r²SCAN (VASP, relaxed, k points: 6) gives a-Ti0.50Si0.50/Si interface model 11 with As_Si in plane 4 (site 1, 4 Si in the first shell) a segregation energy from the bulk of -0.0674 eV, a shift of the electron barrier of -0.348 eV and a volume added by the dopant of 1.50 Å³.
HSE06 + spin-orbit coupling predicts that sample 2 of silicon contacted by amorphous Pt0.50Si0.50 with the Si atom at site 1 of plane 1 (adjacent to 2 Pt and 2 Si) replaced by P has a segregation energy from the bulk of -0.973 eV and a shift of the electron barrier of -0.136 eV.
r²SCAN (VASP, relaxed) predicts that substitutional C on Si site 2 (3 Ni and 2 Si neighbors) in the film of the amorphous Ni0.50Si0.50/Si contact (sample 3) has a segregation energy from the bulk of 1.50 eV, a shift of the electron barrier of -0.0951 eV and a volume added by the dopant of -6.40 Å³.
r²SCAN (VASP, relaxed) predicts that a-Ti0.50Si0.50/Si interface model 7 with Sb_Si in plane 3 (site 1, 4 Si in the first shell) has a segregation energy from the bulk of 0.0343 eV, a shift of the electron barrier of -0.386 eV and a volume added by the dopant of 8.40 Å³.
HSE06 (VASP, unrelaxed) predicts that an amorphous Zr0.50Si0.50 contact on Si (sample 2) with P at void site 2 of the film, next to 3 Zr and 3 Si atoms has a segregation energy from the bulk of -0.0879 eV and a shift of the electron barrier of 0.0286 eV.
HSE06 + spin-orbit coupling gives the Sb-doped a-Ti0.50(Si,Ge)0.50-on-Si0.5Ge0.5 contact (sample 15, dopant on Ge site 4 in layer 2, 4 neighboring Ge) a segregation energy from the bulk of -1.10 eV and a shift of the electron barrier of -0.572 eV.
PET-MAD (a learned potential, unrelaxed) gives Se for Si in the film (site 6, with 5 Ti and 1 Si as neighbours) at a contact of amorphous Ti0.50Si0.50 on Si, sample 10 a segregation energy from the bulk of -1.61 eV.
HSE06 + spin-orbit coupling gives sample 18 of Si0.5Ge0.5 contacted by amorphous Ti0.50(Si,Ge)0.50 with the Si atom at site 1 of plane 2 (adjacent to 2 Ge and 2 Si) replaced by B a segregation energy from the bulk of -0.471 eV and a shift of the electron barrier of 0.341 eV.
HSE06 (our DFT code, unrelaxed) predicts that an amorphous Ti0.50(Si,Ge)0.50 contact to Si0.5Ge0.5 with Al substituted for Si at film site 11 (coordinated to 7 Ti and 3 Si, wide sample 3) has a segregation energy from the bulk of -1.02 eV and a shift of the electron barrier of 0.0544 eV.
PET-MAD (a learned potential, unrelaxed) predicts that substitutional B on Si site 7 (7 Ti and 2 Si neighbors) in the film of the amorphous Ti0.50Si0.50/Si contact (sample 17) has a segregation energy from the bulk of 0.211 eV.
PET-MAD (a learned potential, unrelaxed) gives the Se_Si point defect in layer 1 of Si0.5Ge0.5/a-Ti0.50(Si,Ge)0.50 interface sample 6 (site 1, coordination environment: 3 Ti, 2 Ge, 1 Si) a segregation energy from the bulk of -1.52 eV.
PET-MAD (a learned potential, unrelaxed) gives sample 17 of silicon contacted by amorphous Ti0.50Si0.50 with the Si atom at site 1 of plane 1 (adjacent to 2 Ti and 5 Si) replaced by C a segregation energy from the bulk of 0.341 eV.
r²SCAN (VASP, relaxed) gives a-Ti0.33Si0.67/Si interface model 2 with In_Si in plane 4 (site 1, 4 Si in the first shell) a segregation energy from the bulk of -0.122 eV, a shift of the electron barrier of 0.461 eV and a volume added by the dopant of 4.65 Å³.
r²SCAN (VASP, relaxed) predicts that S substituting for Ge in atomic layer 1 (site 7, coordinated by 3 Ti, 1 Ge and 2 Si) in wide sample 2 of the interface between Si0.5Ge0.5 and amorphous Ti0.50(Si,Ge)0.50 has a segregation energy from the bulk of -2.06 eV, a shift of the electron barrier of -0.00984 eV and a volume added by the dopant of 4.70 Å³.
r²SCAN (VASP, relaxed) gives a-Ti0.50Ge0.50/Ge interface model 1 with As_Ge in plane 2 (site 2, 4 Ge in the first shell) a segregation energy from the bulk of -0.49 eV, a shift of the electron barrier of -0.249 eV and a volume added by the dopant of 0.842 Å³.
HSE06 + spin-orbit coupling gives Al for Si in plane 3 (site 1, with 4 Si as neighbours) at a contact of amorphous Ti0.33Si0.67 on Si, sample 2 a segregation energy from the bulk of -0.528 eV and a shift of the electron barrier of 0.498 eV.
r²SCAN (VASP, unrelaxed) gives Ga for Si in plane 3 (site 1, with 1 Ge and 3 Si as neighbours) at a contact of amorphous Ti0.33(Si,Ge)0.67 on Si0.5Ge0.5, sample 3 a segregation energy from the bulk of 0.135 eV and a shift of the electron barrier of 0.692 eV.
r²SCAN (VASP, relaxed) predicts that a-Zr0.50Si0.50/Si interface model 3 with B_Si in plane 1 (site 1, 4 Si in the first shell) has a segregation energy from the bulk of -0.493 eV, a shift of the electron barrier of 0.154 eV and a volume added by the dopant of -12.5 Å³.
HSE06 (our DFT code, unrelaxed) gives As for Si in plane 3 (site 2, with 2 Ge and 2 Si as neighbours) at a contact of amorphous Ti0.50(Si,Ge)0.50 on Si0.5Ge0.5, sample 12 a segregation energy from the bulk of -0.693 eV and a shift of the electron barrier of -1.07 eV.
PET-MAD (a learned potential, unrelaxed) gives P for Si in plane 1 (site 4, with 2 Ti and 3 Ge as neighbours) at a contact of amorphous Ti0.62(Si,Ge)0.38 on Si0.5Ge0.5, sample 1 a segregation energy from the bulk of -0.649 eV.
PET-MAD (a learned potential, unrelaxed) predicts that Al for Si in plane 1 (site 1, with 4 Hf and 3 Si as neighbours) at a contact of amorphous Hf0.50Si0.50 on Si, sample 2 has a segregation energy from the bulk of -0.686 eV.
r²SCAN (VASP, relaxed) predicts that Sn substituting for Si in plane 4 (site 6, 4 Si neighbors) at the a-Ti0.50Si0.50/Si interface, wide sample 6 has a segregation energy from the bulk of -0.08 eV, a shift of the electron barrier of -0.0146 eV and a volume added by the dopant of 7.20 Å³.
r²SCAN (VASP, relaxed) gives a-Ti0.50Si0.50/Si interface model 2 with Ga_Si in plane 5 (site 1, 4 Si in the first shell) a segregation energy from the bulk of -0.595 eV, a shift of the electron barrier of 0.790 eV and a volume added by the dopant of 1.12 Å³.
r²SCAN (VASP, relaxed, spin orbit: False) predicts that the Sn_Si point defect in layer 3 of Si0.5Ge0.5/a-Ni0.50(Si,Ge)0.50 interface sample 3 (site 3, coordination environment: 1 Ni, 1 Ge, 3 Si) has a segregation energy from the bulk of -0.279 eV, a shift of the electron barrier of -0.0805 eV and a volume added by the dopant of 9.92 Å³.